Calculated properties

Calculations on vacancy-assisted diffusion of substitutional vanadium on silver sites in fcc Ag (path: the lowest for long-range travel) with RPBE (remark: a rival form or path lies close; the same calculation in PBEsol missed its lab check) yield a minimum eigenvalue of ΔP_ij = P_ij(saddle) − ⟨P_ij(ground state)⟩, averaged over orientations, P being the elastic dipole tensor (positive for expansion) of -1.2 eV, a second-largest eigenvalue of the migration dipole tensor P_sad − ⟨P_gs⟩, ground state averaged over its orientations, positive sign for dilation of 0.2 eV and a max. principal value of the migration dipole tensor, transition state minus orientational average of the ground state (> 0 for expansion) of 4.5 eV.
Calculations on migration of the platinum interstitial in MgO [Fm3̄m, No. 225] (path: the lowest for long-range travel, charge +2) with r2SCAN meta-GGA (remark: not checked against measurements) yield a minimum eigenvalue of ΔP_ij = P_ij(saddle) − ⟨P_ij(ground state)⟩, averaged over orientations, P being the elastic dipole tensor (positive for expansion) of -10.1 eV, a second-largest eigenvalue of the migration dipole tensor P_sad − ⟨P_gs⟩, ground state averaged over its orientations, positive sign for dilation of 2.5 eV and a max. principal value of the migration dipole tensor, transition state minus orientational average of the ground state (> 0 for expansion) of 4.8 eV.
With HSE06 hybrid DFT, we obtain for migration of the silver interstitial in CaF₂ [Fm3̄m, No. 225] (path: the lowest for long-range travel, charge 0) (remark: the supercell may bias an open shell's anisotropy; not checked against measurements) a minimum eigenvalue of ΔP_ij = P_ij(saddle) − ⟨P_ij(ground state)⟩, averaged over orientations, P being the elastic dipole tensor (positive for expansion) of -3.2 eV, a second-largest eigenvalue of the migration dipole tensor P_sad − ⟨P_gs⟩, ground state averaged over its orientations, positive sign for dilation of -0.3 eV and a max. principal value of the migration dipole tensor, transition state minus orientational average of the ground state (> 0 for expansion) of 5.2 eV.
With HSE06 hybrid DFT, we obtain for Fe migration by the vacancy mechanism in BN [F-43m] (path: the lowest for long-range travel, on B's site, paired with a vacancy of B, charge -3) (remark: not checked against measurements) a minimum eigenvalue of ΔP_ij = P_ij(saddle) − ⟨P_ij(ground state)⟩, averaged over orientations, P being the elastic dipole tensor (positive for expansion) of -8.0 eV, a second-largest eigenvalue of the migration dipole tensor P_sad − ⟨P_gs⟩, ground state averaged over its orientations, positive sign for dilation of -3.3 eV and a max. principal value of the migration dipole tensor, transition state minus orientational average of the ground state (> 0 for expansion) of 23.9 eV.
Calculations on migration of the silver interstitial in monoclinic ZrO₂ (path: the lowest for long-range travel, charge +2) with r2SCAN meta-GGA (remark: a rival form or path lies close; the supercell may bias an open shell's anisotropy; not checked against measurements) yield a minimum eigenvalue of ΔP_ij = P_ij(saddle) − ⟨P_ij(ground state)⟩, averaged over orientations, P being the elastic dipole tensor (positive for expansion) of 9.9 eV, a second-largest eigenvalue of the migration dipole tensor P_sad − ⟨P_gs⟩, ground state averaged over its orientations, positive sign for dilation of 11.3 eV and a max. principal value of the migration dipole tensor, transition state minus orientational average of the ground state (> 0 for expansion) of 20.5 eV.
With DFT (PBEsol), we obtain for migration of the beryllium interstitial in zincblende InP [F4̄3m, No. 216] (path: the lowest for long-range travel, charge +2) (remark: a rival form or path lies close; the same calculation in r2SCAN missed its lab check) a minimum eigenvalue of ΔP_ij = P_ij(saddle) − ⟨P_ij(ground state)⟩, averaged over orientations, P being the elastic dipole tensor (positive for expansion) of -3.3 eV, a second-largest eigenvalue of the migration dipole tensor P_sad − ⟨P_gs⟩, ground state averaged over its orientations, positive sign for dilation of -2.5 eV and a max. principal value of the migration dipole tensor, transition state minus orientational average of the ground state (> 0 for expansion) of 3.3 eV.
Calculations on vacancy-assisted diffusion of substitutional vanadium on tungsten sites in bcc W (path: the lowest for long-range travel) with r2SCAN meta-GGA (remark: a rival form or path lies close; the same calculation in PBEsol missed its lab check) yield a minimum eigenvalue of ΔP_ij = P_ij(saddle) − ⟨P_ij(ground state)⟩, averaged over orientations, P being the elastic dipole tensor (positive for expansion) of -5.4 eV, a second-largest eigenvalue of the migration dipole tensor P_sad − ⟨P_gs⟩, ground state averaged over its orientations, positive sign for dilation of 4.6 eV and a max. principal value of the migration dipole tensor, transition state minus orientational average of the ground state (> 0 for expansion) of 4.9 eV.
Calculations on vacancy-assisted diffusion of substitutional hafnium on yttrium sites in cubic Y₂O₃ (path: the lowest for long-range travel, charge -2) with r2SCAN meta-GGA (remark: a rival form or path lies close; not checked against measurements) yield a minimum eigenvalue of ΔP_ij = P_ij(saddle) − ⟨P_ij(ground state)⟩, averaged over orientations, P being the elastic dipole tensor (positive for expansion) of -4.9 eV, a second-largest eigenvalue of the migration dipole tensor P_sad − ⟨P_gs⟩, ground state averaged over its orientations, positive sign for dilation of 7.3 eV and a max. principal value of the migration dipole tensor, transition state minus orientational average of the ground state (> 0 for expansion) of 16.5 eV.
Calculations on migration of the boron interstitial in zincblende ZnS (path: the lowest for long-range travel, charge +3) with r2SCAN meta-GGA (remark: a rival form or path lies close; not checked against measurements) yield a minimum eigenvalue of ΔP_ij = P_ij(saddle) − ⟨P_ij(ground state)⟩, averaged over orientations, P being the elastic dipole tensor (positive for expansion) of -7.1 eV, a second-largest eigenvalue of the migration dipole tensor P_sad − ⟨P_gs⟩, ground state averaged over its orientations, positive sign for dilation of -4.2 eV and a max. principal value of the migration dipole tensor, transition state minus orientational average of the ground state (> 0 for expansion) of -0.1 eV.
Calculations on vacancy-assisted diffusion of substitutional tellurium on silicon sites in beta-SiC (path: the lowest for long-range travel, charge 0) with HSE06 hybrid DFT (remark: depends on the cell's size; not checked against measurements) yield a minimum eigenvalue of ΔP_ij = P_ij(saddle) − ⟨P_ij(ground state)⟩, averaged over orientations, P being the elastic dipole tensor (positive for expansion) of 4.3 eV, a second-largest eigenvalue of the migration dipole tensor P_sad − ⟨P_gs⟩, ground state averaged over its orientations, positive sign for dilation of 19.0 eV and a max. principal value of the migration dipole tensor, transition state minus orientational average of the ground state (> 0 for expansion) of 30.4 eV.
Calculations on Ge migration by the vacancy mechanism in Ta [Im-3m] (path: the lowest for long-range travel, on Ta's site, paired with a vacancy of Ta) with RPBE (remark: the same calculation in PBEsol missed its lab check) yield a minimum eigenvalue of ΔP_ij = P_ij(saddle) − ⟨P_ij(ground state)⟩, averaged over orientations, P being the elastic dipole tensor (positive for expansion) of -3.2 eV, a second-largest eigenvalue of the migration dipole tensor P_sad − ⟨P_gs⟩, ground state averaged over its orientations, positive sign for dilation of 2.1 eV and a max. principal value of the migration dipole tensor, transition state minus orientational average of the ground state (> 0 for expansion) of 3.2 eV.